Computed values

According to RPBE on rescaled r2SCAN geometries, (111) cleavage through a layer of substitutional Ag on Al sites in cubic Al (Fm$\bar{3}$m) (Ag areal density 3.63 nm⁻², i.e. 1 per 4 in-plane primitive cells, uncharged cell, interlayer spacing 2.30 Å at the cut) (remark: not checked against measurements) has a change in unrelaxed cleavage energy per Ag atom with respect to the pristine crystal of -0.32 eV, a rigid-block cohesive strength estimated at the separation of maximum traction in r2SCAN of 9.76 GPa and a relative shift of the maximum traction from the pure-crystal value, estimated at the opening of maximum traction in r2SCAN of -9.7 %.